A free-standing 2D crystal of Mo$_{4}$WS$_{10}$ (space group Cm) (2-layer stack) was studied in HSE06+D3(BJ) (remark: doubtful), where its electron affinity equals 4.22 eV.
Pt$_{2}$Sn$_{2}$TaSe$_{10}$ (space group P$\bar{3}$m1) was studied in r2SCAN+D3(BJ), where its density of states within about 0.4 eV of the Fermi level equals 0.197 states/eV per atom.
Within DFT-HSE06, MoRh2 (space group Pnma) is found to have a theoretical band gap of 0.00 eV. Experimentally, MoRh2 (ε, hexagonal, P63/mmc) has a band gap of 0 eV (a metal, no gap).
Within AM05, tantalum at the titanium position in In$_{5}$Ti$_{2}$ (space group P4/mbm) (on 1 of 8 sublattice sites) (remark: doubtful: it includes the strain energy of another functional's geometry) is found to have a substitution energy of 0.77 eV.
Within DFT-HSE06, the (110) surface of Ru$_{4}$MoHf$_{5}$ (space group P4/mmm) (slab thickness = 4.5 Å) is found to have a work function of 3.92 eV.
Within MACE-MPA-0 (machine-learned potential), AlSr$_{2}$GeAs (space group P2$_{1}$/m) is found to have a bulk modulus of 33 GPa.
Within DFT-HSE06, the (110) surface of Cd2OSe (space group I-42d) (3.9 Å film) is found to have a theoretical band gap of 2.89 eV.
The (001) surface of TlZnCl3 (space group C2/m) (19.4 Å film) was studied in DFT-HSE06 (remark: doubtful: the cell may not be fully relaxed), where its distance between the film's outermost nuclei equals 17.45 Å.
Ga$_{5}$Sc$_{4}$Ca (space group P4/mmm) was studied in DFT-r2SCAN, where its density of states within about 0.4 eV of the Fermi level equals 0.512 states/eV per atom.
Within DFT-PBEsol, the (111) surface of PdSr$_{2}$Ba$_{6}$ (space group Fm$\bar{3}$m) (slab thickness = 21.6 Å) is found to have a work function of 2.41 eV.
Within DFT-r2SCAN, the (11$\bar{2}$0) surface of rhombohedral perovskite CeBaO$_{3}$ (slab thickness = 9.4 Å) is found to have a mean distance to the nearest neighbour of 2.275 Å, a distance between the film's outermost nuclei of 8.072 Å and a shortest distance between two atoms of 2.039 Å.
A (100) surface slab of FeMnBaP$_{2}$ (~8 Å thick, outermost Mn replaced by V) was studied in DFT-PBEsol, where its mean distance to the nearest neighbour equals 2.411 Å, its height between the outermost atoms equals 6.079 Å and its distance from a replaced site to the nearest atom of the rest of the film equals 2.271 Å.